compound & space group & case & functional & remark & result \\
\hline
Y$_7$Li$_3$Ge$_2$S$_8$ & P1, No. 1 & - & r²SCAN & - & volume 22.1 Å³/atom \\
NiHfGe & Pnma, No. 62 & - & r²SCAN & - & net magnetic moment 0.00 μB/atom \\
PdGe4O4 & F-43m & (111) surface & r2SCAN+rVV10 & - & surface energy 0.31 J/m2 \\
Rh$_{17}$Gd$_7$ & P$\bar{4}$3m, No. 215 & neutral rhodium vacancy (VRh), rhodium-rich environment & r²SCAN & - & formation energy 0.22 eV \\
Ti$_{14}$Na$_6$N$_{21}$ & P$\bar{3}$, No. 147 & - & r²SCAN & - & bulk modulus 155 GPa \\
Ni$_{12}$CaGe$_3$As$_4$ & P$\bar{6}$, No. 174 & - & GGA-PBEsol & - & net magnetic moment 0.00 μB/atom \\
RhBiTe(0001) & P3m1, No. 156 & - & r2SCAN+D4 & - & surface energy 0.42 J/m2 \\
PtSi2 & Pa-3 & - & r²SCAN & - & formation energy -0.26 eV/atom \\
Ni$_2$Si$_3$P$_3$ & R$\bar{3}$, No. 148 & - & r²SCAN & - & bulk modulus 131 GPa \\
Ga$_6$Fe$_6$Hf & Immm, No. 71 & - & r²SCAN & - & bulk modulus 137 GPa \\
AlGaAc$_2$O$_6$(100) & P4/mmm, No. 123 & - & r²SCAN & - & surface energy 1.57 J/m2 \\
CaTb3Y12N16 & R3m & - & r²SCAN & - & density 6.36 g/cm³; energy above competing phases 16 meV/atom; states at Fermi level 0.19 per eV per atom \\
Be$_3$Cd$_2$Se$_4$S(101) & P2$_1$, No. 4 & - & r2SCAN+rVV10 & - & surface energy 0.52 J/m2 \\
Ag6VCl8 & Fm-3m & - & r2SCAN+rVV10 & the magnetic order is undecided & net magnetic moment 0.00 μB/atom \\
IrScSr$_3$O$_6$ & R$\bar{3}$c, No. 167 & - & r²SCAN & - & computed least direct gap 2.83 eV \\
Ge$_2$NbN$_4$ & P6$_3$/mmc, No. 194 & - & r²SCAN & - & formation energy -0.47 eV/atom \\